Computed values

- Pt2Ag3, (110) slab, approx. thickness: 9 Å, orientation: {210} (parent cubic basis), substitution: Cu for outermost Ag: r²SCAN work function 4.90 eV
- HfTaC2 (R-3m), zirconium atom occupying a hafnium lattice site, sublattice concentration 1/7: r²SCAN substitution energy 0.21 eV
- Zn3GaAl12 (P4/mmm), neutral gallium-on-aluminum antisite (site 5 of 5), 32-site supercell: GGA-PBEsol density of states within about 0.4 eV of the Fermi level 0.395 states/eV per atom
- LiNbO3-type nickel(II) titanate, antimony atom occupying a nickel lattice site, sublattice concentration 1/8: mTASK (remark: not the ground state) net spin moment of the cell 13 μB, largest spin moment on one atom 1.691 μB
- Ti2MoGa2 (P4/mbm), Zn substituting for Ga, 1 in 12: r²SCAN substitution energy 1.13 eV
- α-copper(II) orthovanadate (P-1), antimony atom occupying a vanadium lattice site, sublattice concentration 1/4: r2SCAN+D3(BJ) net spin moment of the cell 6 μB, largest spin moment on one atom 0.696 μB
- Mo4InGeC2(11-20) surface (P-6m2), 7.8 Å slab: HSE work function 4.16 eV
- Pt5In (C2/m), neutral indium monovacancy, 36-site supercell: SOGGA density of states within about 0.4 eV of the Fermi level 1.031 states/eV per atom
- Ta4AlC3 (P63/mmc), tungsten atom occupying a tantalum lattice site (3-fold site), 12.5% W-doped: GGA-PBEsol density of states within about 0.4 eV of the Fermi level 0.338 states/eV per atom
- Co7Ga (Fm-3m), silicon atom occupying a gallium lattice site, sublattice concentration 1/4: PBEsol+DMFT largest lasting moment of a d shell in the paramagnet 0.748 μB, largest instantaneous moment of a d shell 1.624 μB
- PbSnSe2 (P21/m): GW (G0W0@r2SCAN) calculated band gap 0.71 eV
- Ta4N5, (100) slab, thickness ≈ 14 Å, O substituted for the outermost N: r²SCAN work function 3.12 eV
- Co2Pt3NiCuAu (P-1): EAM (force field) transverse speed of sound in a polycrystal 1.802 km/s, elastic Debye temperature 257.2 K
- Ru2Sn3Pb (Fmm2): BLYP calculated band gap 0.00 eV
- La4CoBi2 (I4/mmm), (100) surface, 9.9 Å film: r²SCAN density of states within about 0.2 eV of the Fermi level 0.881 states/eV per atom
- YScSb2, (001) slab, film thickness ~8 Å, {110}-oriented with respect to the parent cubic axes: GGA-PBEsol lattice constant a 4.213 Å, lattice constant b 5.984 Å, mean distance to the nearest neighbour 2.920 Å, height between the outermost atoms 6.558 Å
- zinc(II) oxide (ZnO) (I4/m), (110) surface, 17.4 Å slab: GGA-PBEsol calculated band gap 1.28 eV; vs experiment: bulk ZnO (phase not stated): band gap = 3.25 eV (host of activated phosphor)
- ScFeC2(100) surface (P4/nmm), 9.9 Å slab: GGA-PBEsol magnetic moment 0.24 μB per atom
- TiPtS3Se (Cm): r2SCAN+D3(BJ) lattice constant a 12.62 Å, lattice constant b 3.496 Å, lattice constant c 5.859 Å
- MgCdZn2Te4 (P3m1), bismuth atom occupying a tellurium lattice site (next to 4 Zn), sublattice concentration 1/16: HSE calculated gap between filled and empty levels 0.000 eV
- Pt2Cu, (0001) slab, thickness ≈ 13 Å, Pd substituted for the outermost Pt: LDA (VWN) calculated band gap 0.00 eV
- Cu4GaTe5 (Cm), neutral Ga-on-Cu antisite (site 1 of 4), 30-atom cell, from the pure elements: r²SCAN formation energy -0.81 eV
- LiUFe4P4 (Cmmm), sulfur atom occupying a phosphorus lattice site (site 1 of 2), 25% S-doped: PBEsol+SOC density of states within about 0.4 eV of the Fermi level 0.886 states/eV per atom
- Cs2KIrH6 (Fm-3m), (110) surface, 6.2 Å film: HSE calculated band gap 2.61 eV
- BTO (BaTiO3) (C2/m), (001) surface, 18.1 Å slab: HISS+SOC calculated smallest direct gap 5.571 eV; vs experiment: bulk BaTiO3 (tetragonal, P4mm): smallest direct gap = 3.13 eV (single crystal, 298 K, from k^2 extrapolation, optical absorption edge)
- SbScO3 (R3m): HSE lattice constant a 5.854 Å, lattice constant c 7.519 Å, density 4.794 g/cm³, mean distance to the nearest neighbour 2.008 Å, mean distance from Sc to its 6 nearest neighbours 2.144 Å
- CaLa2CoBi (P4/mmm), neutral lanthanum monovacancy, vs. pure elements, 30 atoms/cell: r²SCAN formation energy 1.76 eV
- Co2Pt3Ni2 (R3m): PET-OMat-S (machine-learned potential) bulk modulus 212 GPa
- ordered Cd0.75Zn0.25Te (Pm), neutral tellurium monovacancy (site 3 of 4), vs. pure elements, 32 atoms/cell: HSE (remark: doubtful: it includes the strain energy of another functional's geometry) formation energy 2.89 eV
- HfTi5Ni4Zn2 (I4/mmm): PET-OMat-S (machine-learned potential) formation energy -0.31 eV per atom
- MoIr2Co (Cmcm): HSE density of states within about 0.4 eV of the Fermi level 0.619 states/eV per atom
- TiTaCu (P4/nmm): EAM (force field) shear modulus (Hill average) 39.95 GPa, Young's modulus (Hill average) 106.5 GPa, elastic constant C11 119.6 GPa, elastic constant C12 93.71 GPa, elastic constant C13 97.28 GPa, elastic constant C33 152.5 GPa